Simulation summary

When Sn on Si's site next to Te on Si's site in diamond cubic Si in Fd-3m (charge +2, atom: Si with 3 Si at 2.34 to 2.35 Å and 1 Te at 2.60 Å, 2.6 Å from the defect) is calculated with HSE06 ΔSCF on r2SCAN geometries (remark: such values missed their lab check; one k-point can split like atoms by about 0.3 eV; the frozen core may make Si's shifts 10 to 20% too large), the Si 2p core-level shift relative to the perfect crystal is 1.33 eV.
We ran PBEsol ΔSCF on HSE06 geometries on a Si atom (bonded to 4 O at 1.61 to 1.62 Å; 4.6 Å into the amorphous SiO2 from the interface) in a stack of SiO2 on (1-100)-oriented SiC (4H polytype) (remark: atoms' shifts narrowly missed their lab check; one small model of the interface; the frozen core made Si's shifts 12% too large in test molecules; includes this model's interface dipole) and found that its ΔEB(Si 2p) referenced to the average line position inside the 4H-SiC layer is 2.38 eV, its initial-state term of ΔEB(Si 2p) relative to the mean EB inside the 4H-SiC is 0.80 eV and its total minus initial-state Si 2p core-level shift (both relative to the mean line inside the 4H-SiC) is 1.58 eV.